| compound | symmetry | system | theory | remark | result |
|---|---|---|---|---|---|
| Cu2Sb | - | (001)-oriented film, ~12 Å thick, outermost Sb replaced by Pb | DFT-PBE | - | ⟨dNN⟩ 2.618 Å; z_max − z_min of the atomic positions 10.57 Å; minimum distance d_min from a substitution site to any atom in the rest of the slab 2.945 Å |
| Co2B | I4/mcm, No. 140 | (101) surface, 7.9 Å thick layer | DFT (LDA) | - | magnetic moment per atom 0.6 Bohr magnetons per atom |
| IrNiSi2 | Pmc21 | (010) surface, 6.0 Å film | DFT-r2SCAN | - | electron work function 4.8 eV |
| WIr3O8 | Immm | Bi substituting for Ir (site 1 of 2), 1 in 6 | DFT-PBE | - | energy of substitution -0.5 eV |
| CuBiOTe | P4/nmm, No. 129 | - | PBE+D3(BJ) | doubtful | DOS within ~0.2 eV of EF 0.076 states/eV per atom |
| TiTaO4 | I-4m2, No. 119 | (100) surface, 7.9 Å thick layer | DFT-PBE | - | electron work function 3.6 eV |
| Cs2Se3 | Cmc21, No. 36 | (100) surface, 8.1 Å thick layer | DFT-PBEsol | - | theoretical lowest direct band-gap energy E_dir 1.052 eV |
| Ba2CuO3 | - | (001)-oriented film, thickness t ≈ 13 Å (ordered-cell indices) | DFT-PBEsol | doubtful | DOS within ~0.2 eV of EF 0.112 states/eV per atom |
| LiCuHgI4 | P222 | - | DFT-PBEsol | - | hole effective mass (harmonic mean over directions) 0.624 mₑ |
| In2SeS | R3m, No. 160 | free-standing 2D crystal, thickness of 2 layers | HSE06@PBE | - | theoretical band gap 1.8 eV |
| W3Ag | Pm-3m, No. 221 | - | DFT-PBEsol | - | lattice parameter along the a axis 3.969 Å |
| MoP2 | Cmc21, No. 36 | (010) surface, 11.2 Å thick layer | MACE-MPA-0 (machine-learned potential) | - | surface formation energy 1.3 J m⁻² |